DFT results

| formula | functional | remark | n-type Schottky barrier height [eV] | p-type Schottky barrier height [eV] |
|---|---|---|---|---|
| VRh3(110)/Sb2S3(101) interface, lattice match 2 | r2SCAN+rVV10 with HSE06 band edges | this method failed a lab check: a barrier's change between two metals on one substrate | 0.970 | 0.815 |
| Cd2SeTe(001)/TiN interface | r2SCAN with HSE06 band edges | this method failed a lab check: a barrier's change between two contacts on one III–V crystal; this method failed a lab check: a barrier's change between two nitrides or other such compounds on Si or Ge | 0.140 | 0.957 |
| VRh3(110)/Lu2WO6(001) interface | r2SCAN+rVV10 with HSE06 band edges | this method failed a lab check: a barrier's change between two metals on one substrate | 0.956 | 3.79 |
| Pt(111)/YSF(0001) interface, lattice match 2 | r2SCAN+rVV10 with HSE06 band edges | this method failed a lab check: a barrier's change between two metals on one substrate | 1.81 | 1.73 |
| Ag(111)/B4C(010) interface | r2SCAN+rVV10 with HSE06 band edges | this method failed a lab check: a barrier's change between two metals on one substrate | 2.40 | 1.38 |
| Im-3m Ta(110) on Pbam Bi2Al4O9(100) | r2SCAN+rVV10 with HSE06 band edges | this method failed a lab check: a barrier's change between two metals on one substrate | 0.653 | 3.21 |
| InP(100)/TaSi2 interface | r2SCAN with HSE06 band edges | this method failed a lab check: a barrier's change between two contacts on one III–V crystal; this method failed a lab check: a barrier's change between two nitrides or other such compounds on Si or Ge | 0.387 | 0.949 |
| SiTe2(0001)/AlAs(110) interface | r2SCAN+rVV10 with HSE06 band edges | this method failed a lab check: a barrier's change between two metals on one substrate | 1.03 | 0.950 |
| Ni(100)/CaH2(100) interface | r2SCAN+rVV10 with HSE06 band edges | this method failed a lab check: a barrier's change between two metals on one substrate | 1.08 | 3.05 |
| Ta2C(0001)/Si2N2O(110) interface | r2SCAN+rVV10 with HSE06 band edges | this method failed a lab check: a barrier's change between two metals on one substrate | 3.01 | 3.64 |
| Mo2B(001)/K2Te(110) interface | r2SCAN+rVV10 with HSE06 band edges | this method failed a lab check: a barrier's change between two metals on one substrate | 0.192 | 2.59 |
| hexagonal La(0001)/AgAlTe2(101) interface | r2SCAN+rVV10 with HSE06 band edges | this method failed a lab check: a barrier's change between two metals on one substrate | 0.592 | 1.37 |
| LaRh2(100)/MoO3(100) interface | r2SCAN+rVV10 with HSE06 band edges | this method failed a lab check: a barrier's change between two metals on one substrate | 0.143 | 3.06 |
| Na(100)/cubic GaN(110) interface | r2SCAN+rVV10 with HSE06 band edges | this method failed a lab check: a barrier's change between two metals on one substrate | 0.670 | 2.33 |
| Sb2Te(0001)/KLaO2(0001) interface | r2SCAN+rVV10 with HSE06 band edges | this method failed a lab check: a barrier's change between two metals on one substrate | 4.42 | 0.711 |
| Y2C(0001)/t-ZrO2(101) interface | r2SCAN+rVV10 with HSE06 band edges | this method failed a lab check: a barrier's change between two metals on one substrate | 0.281 | 5.41 |